Computed values

Formula  Space group  Theory  Remark  Result  lab value
La₂Cd₃Sn₃O₁₂  P-1  r²SCAN  or more  hole mass in the heaviest direction 50 mₑ  -
MgCdO2  Pna21  r²SCAN  -  hole mass in the heaviest direction 8.76 mₑ; holes' distance to the next band at their edge 0.01 eV; electrons' least distance to the next band, among the states near their edge 3.34 eV; holes' least distance to the next band, among the states near their edge 0.00 eV  -
Cs₂TlAsO₃  R3m  r²SCAN  -  hole mass in the heaviest direction 0.53 mₑ; density-of-states mass of the holes 0.48 mₑ; holes' distance to the next band at their edge 1.59 eV; holes' least distance to the next band, among the states near their edge 1.49 eV  -
MgIn₂Te₃I₂  P3m1  r2SCAN+rVV10  or more  hole mass in the heaviest direction 50 mₑ  -
CaNb2O4  Pbcm  r²SCAN  -  hole mass in the heaviest direction 1.29 mₑ; holes' distance to the next band at their edge 0.46 eV; electrons' least distance to the next band, among the states near their edge 0.19 eV; holes' least distance to the next band, among the states near their edge 0.23 eV; distance from the electrons' edge to the other spin's 0.00 eV; distance from the holes' edge to the other spin's 0.00 eV  -
chromium sulfide chloride  I4₁md  r2SCAN+rVV10  -  hole mass in the heaviest direction 9.92 mₑ; holes' distance to the next band at their edge 0.12 eV; electrons' least distance to the next band, among the states near their edge 0.00 eV; holes' least distance to the next band, among the states near their edge 0.00 eV  -
GaGeSe  P6₃mc  r2SCAN+rVV10  -  hole mass in the heaviest direction 0.42 mₑ; holes' distance to the next band at their edge 0.03 eV; electrons' least distance to the next band, among the states near their edge 0.53 eV; holes' least distance to the next band, among the states near their edge 0.00 eV; distance from the electrons' edge to the other spin's 0.00 eV; distance from the holes' edge to the other spin's 0.00 eV  -
LiBiO₂  P2₁/m  r2SCAN+rVV10  -  hole mass in the heaviest direction 6.15 mₑ; density-of-states mass of the holes 0.96 mₑ; holes' distance to the next band at their edge 0.38 eV; holes' least distance to the next band, among the states near their edge 0.31 eV; mean hole mass within the layers 0.42 mₑ  -
In₂TeSe₂  Cc  r2SCAN+rVV10  -  hole mass in the heaviest direction 1.84 mₑ; holes' distance to the next band at their edge 0.06 eV; electrons' least distance to the next band, among the states near their edge 0.43 eV; holes' least distance to the next band, among the states near their edge 0.01 eV  -
Cd2SnSe4  P-42m  r2SCAN+rVV10  -  hole mass in the heaviest direction 1.01 mₑ; holes' distance to the next band at their edge 0.00 eV; electrons' least distance to the next band, among the states near their edge 1.61 eV; holes' least distance to the next band, among the states near their edge 0.00 eV; distance from the electrons' edge to the other spin's 0.00 eV; distance from the holes' edge to the other spin's 0.00 eV  -
BaSrYH₇  Cm  r2SCAN+rVV10  -  hole mass in the heaviest direction 0.42 mₑ; holes' distance to the next band at their edge 1.50 eV; electrons' least distance to the next band, among the states near their edge 1.63 eV; holes' least distance to the next band, among the states near their edge 1.37 eV  -
K₂ZrTeO₆  Fm-3m  r²SCAN  -  hole mass in the heaviest direction 2.00 mₑ; holes' distance to the next band at their edge 0.00 eV; electrons' least distance to the next band, among the states near their edge 1.88 eV; holes' least distance to the next band, among the states near their edge 0.00 eV; distance from the electrons' edge to the other spin's 0.00 eV; distance from the holes' edge to the other spin's 0.00 eV  -
ordered BiI₀.₅Br₀.₅  C2/m  r2SCAN+rVV10  -  hole mass in the heaviest direction 1.73 mₑ; holes' distance to the next band at their edge 0.44 eV; electrons' least distance to the next band, among the states near their edge 0.36 eV; holes' least distance to the next band, among the states near their edge 0.35 eV; mean mass of the heavier carrier 0.48 mₑ  -
CdPt3O6  Cmmm  a calculation of effective masses (r2SCAN on HSE06's structure, without spin-orbit coupling)  or more  hole mass in the heaviest direction 50 mₑ  -
Sn₂SiSe₄  Pc  r²SCAN  or more  hole mass in the heaviest direction 50 mₑ  -
copper(I) iodide  P4/nmm  r2SCAN+rVV10  -  hole mass in the heaviest direction 1.20 mₑ; holes' distance to the next band at their edge 0.00 eV; electrons' least distance to the next band, among the states near their edge 1.31 eV; holes' least distance to the next band, among the states near their edge 0.00 eV; mean electron mass within the layers 0.23 mₑ  CuI (F-43m): hole mass = 1.4 m_e (from emission band temperature shift, exciton-electron collision emission)